Computed values

| Crystal | Symmetry | Functional | Atomic volume [Å³ per atom] |
|---|---|---|---|
| Ba3AsClBr2 | P4/mmm, no. 123 | LDA | 37.3 |
| NiCa2 | Pnma, no. 62 | PBEsol | 27.7 |